Simulation summary

We ran LDA (VWN) on AgRh3Pt5 (Fmm2) (remark: doubtful: it includes the strain energy of another functional's geometry) and found that its energy of mixing from Rh4Pt5 and Ag4Pt5 in the I4/mmm structure is 57.31 meV/atom.